Simulation summary

Crystal & Case & Functional & Remark & Core-level Hf 4f binding-energy shift (relative to the same atom without the defect) [eV] & Initial-state part of the Hf 4f shift (relative to the same atom without the defect) [eV] \\
\hline
Hf$_{0.5}$Zr$_{0.5}$O$_2$/SiO$_2$ gate stack on Si(001) & Hf atom (bonded to 1 H at 2.00 Å and 6 O at 2.06 to 2.28 Å; bonded to the added H; 4.8 Å into the amorphous Hf0.5Zr0.5O2 from the SiO2/Hf0.5Zr0.5O2 interface nearest the channel's upper face) at interstitial H (charge -1; 4.4 Å into the amorphous Hf0.5Zr0.5O2 from the SiO2/Hf0.5Zr0.5O2 interface nearest the channel's lower face) in a stack & PBEsol ΔSCF on HSE06 geometries & atoms' shifts narrowly missed their lab check; one small model of the interface; includes a wider rearrangement of the stack; without the defect, a final state kept from drawing electrons into an empty level; a final state kept from drawing electrons into an empty level; the frozen core made Hf's shifts 21% too large in test molecules; not converged with the cell's size & -0.40 & -0.35 \\